{"formula": "Ge", "case": "complex formed by substitutional Si and the H interstitial, at the measured lattice, charge 0, spin 1/2, about C3v symmetry, nucleus: Ge with 1 H at 1.74 Å and 3 Ge at 2.41 to 2.42 Å, with the most spin", "xc": "PBEsol on HSE06 geometries", "remark": "this charge is never the stable one; probably depends on the cell's size; the isotropic part lacks core polarization", "isotropic hyperfine coupling A_iso of the ⁷³Ge nucleus [MHz]": -31.0, "anisotropic ⁷³Ge hyperfine coupling constant b (A∥ = a + 2b) [MHz]": -4.24}